* wz-GaN with a cation-site Sc concentration of 50%, (0001) film, ε$_{xx}$ = ε$_{yy}$ = -3%, single SQS cell (Ga$_{24}$Sc$_{24}$N$_{48}$), single ferroelectric domain: r2SCAN+rVV10 piezoelectric tensor component e33 at fixed internal coordinates -1.00 C/m2, piezoelectric tensor component e33, internal-displacement contribution 2.37 C/m2, unrelaxed-ion elastic constant C33 348 GPa
* gas-phase reaction CoCl2(NMe3) → CoCl2 + NMe3: ωB97M-V//PBE0-D3(BJ) (remark: this method missed its lab check) BDE at 298 K 119.5 kJ/mol, reaction Gibbs free energy at 298 K and 1 bar 79 kJ/mol, reaction Gibbs free energy at 500 K and 1 bar 50 kJ/mol, reaction Gibbs free energy at 700 K and 1 bar 21 kJ/mol
* the reaction Cu(CH3)* → Cu* + CH3* on Cu(111): r2SCAN+rVV10//rev-vdW-DF2 (remark: the same calculation in rev-vdW-DF2 missed its lab check) E$_a$ from the adsorbed reactant 0.49 eV
* polar orthorhombic (Pca2_1) HfO$_2$, Al on 6.25% of cation sites, Sc on 6.25% of cation sites, compensating O vacancies on 3.12% of O sites, fully relaxed, one Hf$_{28}$Al$_2$Sc$_2$O$_{62}$ SQS, lowest unconstrained polarization switching pathway found for 32 f.u.: HSE06 on r2SCAN+rVV10 geometries (remark: not checked against measurements) polarization switching barrier 11.2 meV per formula unit
* otherwise uncovered (11-20) surface of GaN, reaction NH2* → NH* + H* (decomposition of an adsorbed fragment; the group's H moves to a surface N atom that is three or more bonds from its site, and its N atom bonds to a surface Ga atom that is two bonds from its site) at two bonded surface atoms (Ga-NH2 and N-H), 1.14 nm² supercell: rev-vdW-DF2//r2SCAN+rVV10 (remark: not checked against measurements) reaction energy 1.53 eV, ΔE$_{rxn}$, product at the best site found 1.39 eV
* hcp Ru (11-21)[1-100] symmetric tilt grain boundary containing Ti, Γ = 1/0.84 atoms/nm²: r²SCAN (remark: this method missed its lab check) segregation energy at the preferred site with respect to the substitutional position in bulk Ru (negative = exothermic) -0.43 eV
* low quartz (SiO$_2$), Hg replacing Si (Hg$_\text{Si}$), charge -2, atom: Si with 4 O at 1.56 to 1.65 Å, 3.4 Å from the defect: r2SCAN ΔSCF (remark: such values missed their lab check; the frozen core may make Si's shifts 10 to 20% too large) ΔE$_B$(Si 2p) relative to the perfect crystal -2.81 eV, initial-state component of the silicon 2p XPS chemical shift, referenced to the defect-free host -2.65 eV, final-state term of the Si 2p CLS (referenced to the defect-free bulk) -0.16 eV
* free-standing (001) slab of polar orthorhombic (Pca21) Hf$_{0.5}$Zr$_{0.5}$O$_2$ with 6 cation layers, polar axis c, Hf and Zr in alternate planes, at -1.5% biaxial strain, with 1 × (OH⁻ added on the positive face and H⁺ added on the negative face) per 26 Å² cell: PBEsol on r2SCAN+rVV10 geometries (remark: not checked against measurements; rough, as the bare film leaves this phase) reaction energy relative to the bare film per pair of charges added to the surfaces, with uptake of H$_2$O (negative if favorable) -0.567 eV
* amorphous In-Zn oxide (In:Zn = 5:1), O atom (of a hydroxyl; neighbours Zn at 2.06 Å (which has 4 O), In at 2.23 Å (6 O), In at 2.28 Å (5 O); H at 0.982 Å; 0.98 Å from the defect) at interstitial H (charge +1; as a hydroxyl; nearest metals In at 2.4 Å, Zn at 2.5 Å, In at 2.6 Å, Zn at 2.9 Å and In at 3.2 Å): LAK ΔSCF on r2SCAN geometries (remark: a learned potential made the glass; without the cell's charged background, about 0.2 eV higher per unit of positive charge) O 1s chemical shift in binding energy, referenced to the average of all O sites in the defect-free film 1.94 eV
* the reaction H2* → 2 H* on Al/Ni-terminated NiAl(110): rev-vdW-DF2 (remark: not checked against measurements) Δ$_r$E for separately adsorbed species -0.57 eV
* diamond cubic Si (Fd-3m), As on Si's site next to interstitial O, charge +1, Cs symmetry: HSE06 at r2SCAN's lattice mean O–Si distance over 2 neighbors of the defect O atom in a 64-site cell with one k-point 1.611 angstrom
* polar orthorhombic (Pca21) Hf0.5Zr0.5O2 with Te on 12.5% of the cation sites, stress-free, one quasi-random Hf14Zr14Te4O64 cell: r2SCAN+rVV10 effective coordination number of Te 4.6, average first-shell bond length of Te 2.066 angstrom, effective coordination number of Hf 6.8, average first-shell bond length of Hf 2.137 angstrom, effective coordination number of Zr 6.7, average first-shell bond length of Zr 2.149 angstrom